Calculated properties

Within r²SCAN, Mo3InTe3 (space group P63/m) (-3% biaxial strain in the (0001) plane) is found to have a strain energy of 8.980 meV atom⁻¹ and a mean in-plane stress σ_∥ (positive = tensile) of -1.951 GPa.

Within PBEsol+D3(BJ), orthorhombic Al1 As3 Ga2 (space group Imm2, No. 44) (+1.6% uniaxial strain along [010], other dimensions held) is found to have a strain energy of 2.437 meV atom⁻¹ and an applied uniaxial stress (σ > 0 for tension) of 2.174 GPa.

Within GGA-PBEsol, rhombohedral Cd1 S1 Se1 Zn1 (space group R3m, No. 160) (+1% biaxial strain in the (0001) plane) is found to have a strain energy of 1.453 meV atom⁻¹ and a mean in-plane stress σ_∥ (positive = tensile) of 0.985 GPa.

wurtzite InN (+1% biaxial strain in the (10-10) plane) was studied in GFN1-xTB (tight binding), where its strain energy equals 1.362 meV atom⁻¹ and its mean in-plane stress σ_∥ (positive = tensile) equals 1.248 GPa.

K2NiF4-type Ca2SiO4 (+2% biaxial strain in the (110) plane, other dimensions held) was studied in GGA-PBEsol, where its strain energy equals 9.918 meV atom⁻¹ and its mean in-plane stress σ_∥ (positive = tensile) equals 7.597 GPa.

Nb2O5 (space group Pmmn) (+1.2% biaxial strain in the (001) plane) was studied in GGA-PBE (remark: doubtful), where its strain energy equals 4.763 meV atom⁻¹.

monoclinic S1 Se1 W1 (space group Cm, No. 8) (+1.6% biaxial strain in the (100) plane) was studied in PET-MAD-S 1.6+D3(BJ) (machine-learned potential), where its strain energy equals 8.033 meV atom⁻¹ and its mean in-plane stress σ_∥ (positive = tensile) equals 4.154 GPa.

orthorhombic ordered In0.5Ga0.5Se (space group I222, No. 23) (+3.6% biaxial strain in the (001) plane, other dimensions held) was studied in PET-OMAD-S (machine-learned potential), where its strain energy equals 14.47 meV atom⁻¹ and its mean in-plane stress σ_∥ (positive = tensile) equals 2.390 GPa.

Within PET-MAD-S 1.6 (machine-learned potential), tetragonal Ge1 Si5 (space group I-4m2, No. 119) (-1.5% biaxial strain in the (110) plane) is found to have a strain energy of 4.109 meV atom⁻¹ and a mean in-plane stress σ_∥ (positive = tensile) of -2.213 GPa.

monoclinic Fe1 P2 S6 V1 (space group C2, No. 5) (-1% biaxial strain in the (001) plane) was studied in HSE06 (remark: doubtful: it includes the strain energy of another functional's geometry), where its strain energy equals 2.059 meV atom⁻¹.

tetragonal K2 Nb1 O6 Ta1 (space group P4/mmm, No. 123) (+2.4% shear strain between [100] and [001]) was studied in PET-OMat-S (machine-learned potential), where its strain energy equals 2.190 meV atom⁻¹ and its shear stress equals 2.212 GPa.

zinc-blende ZnS (space group F-43m, No. 216) (-2% uniaxial strain along [111]) was studied in PW91, where its strain energy equals 2.696 meV atom⁻¹ and its applied uniaxial stress (σ > 0 for tension) equals -2.228 GPa.